## 180° domain wall on (010) in ferroelectric orthorhombic Pca2_1 Hf0.5Zr0.5O2 with Ti substituted for Hf at the wall, cation-ordered (planes alternating along c), tetragonal pattern and polar-layer alignment preserved, q = 0 defect at (0, 0, 0) referred to the nonpolar parent cell, 53 Å² of boundary per defect
r2SCAN+rVV10 results
shortest titanium bond at the most stable domain-wall position: 1.88 Å
Bader charge on Ti at the lowest-energy domain-wall site: 2.36 e
minimum Ti bond length in the lower-energy domain: 1.87 Å
net Bader charge of Ti in the lower-energy domain: 2.36 e